Computed values

1. free-standing (001) slab of polar orthorhombic (Pca21) Hf0.5Zr0.5O2 with 6 cation layers, polar axis c, Hf and Zr in alternate planes, 1×2 cell, with 2 × (OH⁻ added on the positive face and H⁺ added on the negative face), doped with 2 In for Hf and 1 O vacancy per 53 Å² cell, dopants in the outermost cation layer at the polarization's positive face: PBEsol on r²SCAN+rVV10 geometries (remark: not checked against measurements; includes a lasting rearrangement of the host) ΔE_sol per In, C-type In2O3 → m-HfO2 -0.022 eV per In